Task: estimate the TASK result for interstitial O atom in the vicinity of the a-ZrO₂/a-Al₂O₃ interface (on the a-Al₂O₃ side, 5.1 Å from interface 2, bonds: 2 O at charge +2, 3 Al at charge -2) (remark: one site in one model; the glass itself may hold the carrier; the defect moves or rebonds away from this site; its depth differs with its charge; the same calculation in HSE06 missed its lab check).
Answer: thermodynamic transition level ε(+2/0) relative to the valence band maximum of amorphous ZrO₂ 0.50 eV

Q: What does TASK give for missing O atom with N added, near the boundary of amorphous ZrO₂ on amorphous SiO₂ (0.3 angstroms inside the ZrO₂ (amorphous) from interface 1) (remark: one site in one model; one charge is only metastable; the glass itself may hold the carrier; the defect moves or rebonds away from this site; includes a wider rearrangement of the stack; the same calculation in HSE06 missed its lab check)?
A: The thermodynamic transition level ε(+4/+3) relative to the valence band maximum of amorphous ZrO₂ is -0.69 eV.